Computed values

DFT-r2SCAN run on Sr₂RhPdAl₆ in R3̄m finished: colour CIELAB (L*) = 78, colour CIELAB (a*) = -3, colour CIELAB (b*) = 1, colour CIELAB (C*) = 3
r2SCAN+rVV10 run on PdPTe in Pbcn finished: field gradient Vzz (P) = -6.80 ×10²¹ V/m², field gradient's asymmetry (P) = 0.97, field gradient Vzz (Te) = 41.1 ×10²¹ V/m², field gradient's asymmetry (Te) = 0.82
DFT-r2SCAN run on CaCu4Ga in Cmmm finished: shear modulus = 44.4 GPa, Young's modulus = 116 GPa, Poisson ratio = 0.31, density = 6.60 g/cm³, hydrostatic bulk modulus = 98.5 GPa, universal anisotropy index = 0.11
DFT-r2SCAN run on Ca₂MgNi₄Ge₃ in P4̄m2 finished: quadrupole coupling size (Mg) = 2.19 MHz, highest NQR line (Mg) = 0.658 MHz
DFT-r2SCAN run on Y₄MgRh₅ in P4/mmm finished: states at the Fermi level = 0.32 per eV per atom
DFT-r2SCAN run on ZnZrTe₂ in Amm2 finished: colour CIELAB (L*) = 70, colour CIELAB (a*) = 2, colour CIELAB (b*) = -1, colour CIELAB (C*) = 2
DFT-r2SCAN run on Ti₂Co₃Si in P6₃/mmc finished: bulk modulus = 214 GPa
r2SCAN+U+rVV10 run on BaAg₂MnBr₈ in P1̄ finished: electron mass within layers = 3.5 m_e, electron density of states mass = 4.4 m_e, effective density of conduction states at 300 K = 2.3e+20 per cm³, distance to the next conduction band of its spin = 0.08 eV, hole mass = 8.4 m_e, hole mass within layers = 7.3 m_e